Computed values

MgSc₂Ru₄Al intermetallic (space group P4/mmm, no. 123), neutral missing ruthenium atom (v_Ru), 32 atoms/cell | r2SCAN+SOC | density of states within about 0.4 eV of the Fermi level: 0.929 states/eV per atom
Pt8PdAl2 (space group P-1), neutral Pt vacancy (site 4 of 4), 33-atom cell | r2SCAN+rVV10 | density of states within about 0.4 eV of the Fermi level: 0.666 states/eV per atom
tantalum silicide (TaSi₂) (space group P3₁12, no. 151), gallium on the tantalum site (Ga_Ta), 1/9 substitution | TASK (remark: doubtful: the average over energy may be far from the value at the Fermi level itself, and can even change the other way) | density of states within about 0.4 eV of the Fermi level: 0.253 states/eV per atom
hafnium copper arsenide (Hf₂CuAs₄) (space group P4̄m2, no. 115) | r²SCAN | density of states within about 0.4 eV of the Fermi level: 0.204 states/eV per atom
RbUCuS3 (space group Cmcm), P substituting for S (5-fold site), 1 in 18 | DFT-LDA | density of states within about 0.4 eV of the Fermi level: 1.030 states/eV per atom | spin polarisation near the Fermi level: 94.17 % | net spin moment of the cell: 11 μB | largest spin moment on one atom: 1.734 μB
Sc₄Pd₂NiZn intermetallic (space group R3̄m, no. 166), cadmium on the zinc site (Cd_Zn), 1/4 substitution | GGA-PBEsol | density of states within about 0.4 eV of the Fermi level: 0.747 states/eV per atom
Ta₂WMn intermetallic (space group Fm3̄m, no. 225) | WC | density of states within about 0.4 eV of the Fermi level: 0.637 states/eV per atom
HfZr₂PtAu₂Al₃ (space group Amm2, no. 38) | MGGAC | density of states within about 0.4 eV of the Fermi level: 0.374 states/eV per atom
MgZr3Pd12 (space group P4/mmm), neutral Mg-on-Pd antisite (site 3 of 5), 32-atom cell | GGA-PBEsol | density of states within about 0.4 eV of the Fermi level: 0.203 states/eV per atom
V₅Al₄ intermetallic (space group I4/mmm, no. 139) | HISS | density of states within about 0.4 eV of the Fermi level: 0.351 states/eV per atom
palladium nickel germanide (PdNiGe₂) (space group P2₁/m, no. 11), gallium on the germanium site (Ga_Ge) (8-fold site), dopant: Ga, 12.5% | GGA-PBEsol | density of states within about 0.4 eV of the Fermi level: 0.310 states/eV per atom
niobium copper silicide (Nb₅Cu₄Si₄) (space group I4/m, no. 87) | HSE | density of states within about 0.4 eV of the Fermi level: 0.249 states/eV per atom